crystal & symmetry & system & theory & remark & result & observed \\
\hline
L12 Fe3Pt & - & -1.5% biaxial strain in the (111) plane & DFT-HSE06 & - & net magnetic moment μ 2.45 μ_B/atom & unstrained Fe3Pt (Cu3Au (L1_2) type, ordered, Pm-3m): saturation moment per atom = 2.2 μB (extrapolated to 0 K, magnetization) \\
In4PAsSb2 & P-4m2 & - & DFT-HSE06 & - & calculated VBM–CBM gap 0.26 eV & - \\
CsK2TlF4 & Cm & - & rev-vdW-DF2 & doubtful: it includes the strain energy of another functional's geometry & enthalpy of formation -2.55 eV atom⁻¹ & - \\
In4Ga2P3As3 & P3m1 & - & DFT (LDA) & - & enthalpy of formation -0.24 eV atom⁻¹ & - \\